DFT results

## O dangling bond (backed by one Al) with added H near the interface of amorphous Al2O3 on monolayer MoS2, 0.3 Å deep in a-Al₂O₃, measured from interface 2
r2SCAN+rVV10 results
remark: one site in one model; a nearby site is lower; a lower state of another sort isn't counted; includes a wider rearrangement of the stack; a lower structure may be missing; not checked against measurements
binding energy (positive if bound) relative to interstitial H 6.5 Å into the amorphous Al2O3 (Fermi level at the CBM of monolayer MoS2): 1.98 eV